[rev-vdW-DF2] transition state for diffusion of C into the ferromagnetic Co(0001) surface, 2.1 C atoms per nm², between the lowest-energy surface and subsurface (depth ≤ 2.15 Å) sites: height h of C above the top atoms of the bare surface = 0.17 angstrom, closest carbon–cobalt contact distance = 1.71 angstrom, net Bader charge of C = -0.63 e, change in the slab's magnetic moment = -2.8 μB